DFT results

With LAK on r2SCAN geometries, we obtain for an O atom (bonded to 1 In, 1 Ga and 2 Zn; to 1 In, 2 Ga and 2 Zn without the defect; 3.99 Å from the defect) at an O vacancy (charge +2; the missing O was bonded to 3 In; nearest metals In at 2.3 Å, In at 2.4 Å, In at 3.0 Å, Ga at 3.5 Å and In at 3.6 Å) in a-InGaZnO₄ (low density, 5.53 g/cc) (remark: such values missed their lab check; a learned potential made the glass; includes a lasting rearrangement of the glass; the sign means little, as η is near 1) a quadrupole coupling C_Q of ¹⁷O of -1.71 MHz.